First-principles data

Task: estimate the HSE06 hybrid DFT result for Tl2HgO2 (space group C2/m).
Answer: theoretical E$_{gap}$ 2.01 eV

Q: What does r2SCAN meta-GGA give for Cu4TiS4 (space group I-42m)?
A: The electronic dielectric permittivity ε$_{el}$ (r2SCAN meta-GGA) is 9.27.

Task: estimate the r2SCAN meta-GGA result for CuSe$_2$Br (space group P2$_1$/c, No. 14).
Answer: electronic dielectric permittivity ε$_{el}$ (r2SCAN meta-GGA) 7.90

Task: estimate the r2SCAN meta-GGA result for Zr$_2$RbHTe$_2$ (space group P4/mmm, No. 123).
Answer: formation energy from the elements -0.96 eV per atom

Q: What does GGA-PBE give for Sn$_2$PtMn$_5$ (space group P4/mmm, No. 123)?
A: The ρ is 9.74 g cm⁻³, the formation energy ΔE$_{cp}$ relative to the most competing phases is 179 meV per atom, the atomization energy per atom is 3.92 eV per atom and the DOS at the Fermi level is 0.53 per eV per atom.

Q: What does GGA-PBE give for DyS (space group Fm$\bar{3}$m, No. 225) (remark: 4f moments left out)?
A: The net magnetization is 0.00 μB/atom.

Task: estimate the r2SCAN meta-GGA result for AgFeC$_2$O$_6$ (space group R$\bar{3}$, No. 148).
Answer: cell volume per atom 10.8 Å³/atom

Task: estimate the r2SCAN+rVV10 result for Mg$_2$Rb$_3$Cl$_4$F$_7$ (space group I4/mmm, No. 139).
Answer: formation energy from the elements -2.67 eV per atom

Q: What does r2SCAN meta-GGA give for Zr$_2$ScSi$_2$ (space group P4/mbm, No. 127)?
A: The formation energy from the elements is -0.87 eV per atom.

Q: What does DD-r2SCANH with spin-orbit coupling give for TlRbO$_2$ (space group R$\bar{3}$m, No. 166)?
A: The theoretical E$_{gap}$ is 2.77 eV.

Q: What does r2SCAN+rVV10 give for TaCsN$_2$ (space group I$\bar{4}$2d, No. 122)?
A: The ρ is 6.78 g cm⁻³, the formation energy ΔE$_{cp}$ relative to the most competing phases is -256 meV per atom and the atomization energy per atom is 5.85 eV per atom.

Task: estimate the r2SCAN meta-GGA result for RbO$_3$ (space group P2$_1$/c, No. 14).
Answer: formation energy from the elements -0.67 eV per atom